Computed values

* gas-phase reaction AgCl(thf) → AgCl + THF, thf: tetrahydrofuran: ωB97M-V//PBE0-D3(BJ) (remark: not checked against measurements) bond dissociation enthalpy (BDE) at 298 K 89.5 kJ/mol, reaction Gibbs free energy at 298 K and 1 bar 48 kJ/mol, reaction Gibbs free energy at 500 K and 1 bar 17 kJ/mol, reaction Gibbs free energy at 700 K and 1 bar -13 kJ/mol
* aqueous conversion of [Ga(C6H4O2)(OH)(H2O)3] (octahedral, singlet, ligand bound by 2 phenolic O) to [Ga(C6H4O2)(OH)(H2O)2] (trigonal bipyramidal, singlet, ligand bound by 2 phenolic O), balanced by liquid water; ligand, in any protonation state: catecholate: LC-ωPBE-D3(BJ)/SMD//B3LYP-D4 with no outer waters (remark: not checked against measurements) ΔG⦵ at 25 °C -5.2 kJ/mol
* V_O in a-In-Ga-Zn-O (In:Ga:Zn = 2:3:1), realization no. 7 of the 174-atom cell, electron chemical potential at the CBM, atomic reference ½O2: hybrid DFT (HSE06) (remark: a learned potential made the glass; not checked against measurements; a lower path may be missing) E_form,min + E_mig (long-range), charge +2 3.69 eV
* tetragonal MoSi2 (molybdenum silicide) (I4/mmm, #139), free-standing (110) nanofilm (thickness 0.45 nm), 2 monolayers: RPBE on rescaled r2SCAN geometries (remark: this method missed its lab check on elements' work functions) Φ 4.04 eV
* H_i near the interface of nitrided SiO2 with polar-face 4H-SiC, interface 1: nitrided SiO2/4H-SiC(0001), Si face, depth into amorphous SiO2: 3.5 Å, bonded neighbors: 1 C (charge +1), 1 Si (charge -1): hybrid DFT (HSE06) (remark: one site in one model; this method missed its lab check) isotropic 1H hyperfine parameter at the most spin-polarized atom in charge state 0 1458.8 MHz
* amorphous In-Ga mixed oxide with a molar In-to-Ga ratio of 1:1, O atom (bonded to 2 In and 2 Ga; 2.88 Å from the defect) at an O vacancy holding one H (charge -1; as H on metal; the missing O was bonded to 4 In; nearest metals In at 2.1 Å, In at 2.3 Å, In at 2.3 Å, In at 2.6 Å and Ga at 3.1 Å): DFT (r2SCAN) (remark: such values missed their lab check; a learned potential made the glass; it may ionize in a larger cell; metals trap two of the electrons, and in HSE06 such forms are almost never as stable as charge +1) ¹⁷O quadrupolar coupling constant C_Q -1.65 MHz, asymmetry parameter of the nuclear quadrupole interaction 0.81
* beta-Si3N4 (P63/m), Er on Si's site, charge -1, no free-carrier scattering, 1e20 defects/cm³, averaged over directions: HSE06 (partly with r2SCAN force constants) + T-matrix and Boltzmann transport (remark: the same calculation in r2SCAN missed its lab check on dopants that give free carriers; this method makes the pure crystal's conductivity far too high) lattice thermal conductivity at 300 K with defect scattering from the mass difference only 71.1 W/(m K)
* W (Im-3m), (210) surface, unreconstructed, vicinal to (110): r2SCAN+rVV10 on rescaled PBEsol geometries (remark: not checked against measurements) surface energy γ 4.4 J/m2; vs measured: W (bcc, Im-3m): mean surface energy = 2.8 J/m²